{"formula": "PtAl2", "sg": "Fm-3m", "case": "fluorite-type structure, under a constant hydrostatic tension of 2 GPa, in tension along [100], other stresses relaxed, stress and strain counted from the hydrostatic state", "xc": "r2SCAN", "remark": "past the first instability in r2SCAN", "strain enthalpy (at 40% tensile strain) [meV/atom]": 608.4, "strain enthalpy (at 42.5% tensile strain) [meV/atom]": 681.5, "strain enthalpy (at 45% tensile strain) [meV/atom]": 756.5, "strain enthalpy (at 47.5% tensile strain) [meV/atom]": 832.9, "strain enthalpy (at 50% tensile strain) [meV/atom]": 910.1, "strain enthalpy (at 52.5% tensile strain) [meV/atom]": 987.6}